Calculated properties

Compound  System  Functional  Remark  Result
vacuum-separated ZrO2 (010) slab containing 6 cation layers and constructed from the monoclinic structure (space group P21/c)  in-plane lattice relaxed, with areas as cut, bare  r²SCAN+rVV10  not checked against measurements; the k-mesh can miss a band edge  ionisation energy I (mean of top and bottom faces) 8.21 eV; χ (mean of both faces) 4.17 eV; calculated band-gap energy (counting any surface states) 4.04 eV
a free-standing (111) film of 5 cation layers cut from monoclinic (P21/c) HfO2  at -1.5% biaxial strain, bare  one-shot HSE06 on r²SCAN+rVV10 orbitals and geometries  this method missed its lab check; the k-mesh can miss a band edge  ionization energy from the bulk VBM averaged over both surfaces 8.28 eV
unsupported (100) nanosheet comprising 3 cationic layers of orthorhombic Pca21-Hf0.5Zr0.5O2  polar axis c, Hf and Zr in alternate planes, bare, faces named by its polarization as cut  one-shot HSE06 on r²SCAN+rVV10 orbitals and geometries  not checked against measurements; the film left that phase as it relaxed, and what it became depends on the search; the k-mesh can miss a band edge  ionization potential E_vac − E_VBM at the positively polarized surface 8.34 eV; IP on the negative side of the polarization 8.34 eV; electron affinity (EA) on the face with positive polarisation charge 2.98 eV; electron affinity of the negative polar surface 2.98 eV; calculated band-gap energy (counting any surface states) 5.36 eV